DFT results

AuCu3-type ScIn₃ [Pm3̄m] by PBE => bulk modulus B0 56 GPa
B1 cesium iodide by PBEsol => bulk modulus B0 10 GPa [expt.: CsI (cesium chloride, Pm-3m): bulk modulus 12.9 GPa (single crystal, from stiffness constants)]
RuIrGeSi [Pmn2₁] by SevenNet-0 (machine-learned potential) => bulk modulus B0 167 GPa
Cd₂MnS₂Se [P3m1] by SevenNet-l3i5 (machine-learned potential) (remark: not the ground state) => bulk modulus B0 53 GPa